DFT results

formula  system  method  remark  energy cost of forcing the molecule through the layer, with respect to the gas [eV]
Al(CH₃)₂Cl/RuAl(100) (Al termination, CH₃ precoverage 6.5 nm⁻²)  slab cell with a surface area of 1.07 nm²  rev-vdW-DF2  a rough estimate, and no saddle  0.30
SiH₃N(CH₃)₂ on CoSi₂(111), Si-terminated, precovered with acac (3.4 nm⁻²)  1.49 nm² cell, acac: acetylacetonate  optB88-vdW//rev-vdW-DF2  the layer has a lower arrangement that the search missed; a rough estimate, and no saddle; the path's top lies elsewhere  0.75